{"formula": "α-cristobalite SiO2(101) with 4.9 F atoms per nm²", "case": "ligand transfer F* + BCl3 → Cl* + BFCl2, which hands Cl to a top Si atom (originally bonded to 3 O and 1 F), periodic surface cell, 1.63 nm² in area", "xc": "r2SCAN+rVV10", "zero-point energy correction to the activation barrier, relative to the adsorbed state [eV]": -0.01, "ZPE correction to E_TS (referenced to separated reactants) [eV]": 0.00, "zero-point energy correction to the pre-reaction adsorption energy [eV]": 0.01, "zero-point contribution to the reaction energy with reactants and products both at infinite separation [eV]": 0.00}